Nb2C (space group Pnma)
functional: r2SCAN
elastic Debye temperature: 556.6 K
observed: NbC0.5 (alloy, rhombic): Debye temperature = 662 K (calorimetric)

Li2O (space group P4_2/mnm), (001) surface plane, film thickness 4.6 Å
functional: r2SCAN
ionization energy: 4.83 eV

Rb3Tl2AgO2S (space group P-4m2)
functional: HSE06
calculated band gap: 1.53 eV

V3Mo2 (space group R-3m), (11-20) surface plane, film thickness 8.5 Å
functional: LDA
work function: 4.44 eV

Fe2Co3Ge (space group P-3m1), (10-10) surface plane, film thickness 6.9 Å
functional: r2SCAN
work function: 4.38 eV

W6PCl17 (space group Imm2), neutral Cl monovacancy (V_Cl) (site 6 of 8), periodic cell with 24 atoms
functional: r²SCAN+rVV10
mean outward shift of the defect site's first shell of neighbours: 0.233 Å
largest shift of a host atom: 0.233 Å

CoNiCu2 (space group P3m1), (11-20) surface plane, film thickness 5.0 Å
functional: PBEsol
net magnetic moment: 0.59 μB/atom

scheelite ZrGeO4
functional: HSE06+BSE
binding energy of the lowest direct exciton: 0.499 eV
energy of the lowest bright exciton: 5.452 eV
refractive index at 589 nm with excitons: 2.189

Mg2Cd5S5Se2 (space group Cm), neutral Mg monovacancy (V_Mg) (next to 3 S and 1 Se), periodic cell with 28 atoms
functional: PBEsol+SOC
remark: doubtful: the moment doesn't fit the electron count, so bands are partly filled on this k-mesh
net spin moment of the cell: 1.014 μB
largest spin moment on one atom: 0.270 μB
largest orbital moment on one atom, in size: 0.002 μB

Nb3Ru4In (space group R-3m), Sc incorporated on the Nb sublattice (Sc_Nb) (8-fold site), 1/12 substitution
functional: MS1
remark: doubtful: it includes the strain energy of another functional's geometry
substitution energy: -1.51 eV

BaS3 (space group Aea2)
functional: PBEsol
remark: doubtful: two programs disagree under PBEsol
formation energy: -1.12 eV/atom

NiAuSnBi (space group P3m1), (11-20) surface plane, film thickness 4.2 Å
functional: PBEsol
density of states within about 0.2 eV of the Fermi level: 0.596 states/eV per atom